DFT results

formula	symmetry	theory	average net Bader charge per Zr atom [e]	average net Bader charge per Rh atom [e]	average net Bader charge per Zn atom [e]	average net Bader charge per Ga atom [e]
ZrRh4Zn2Ga	P4/mmm	r2SCAN	1.73	-0.75	0.35	0.58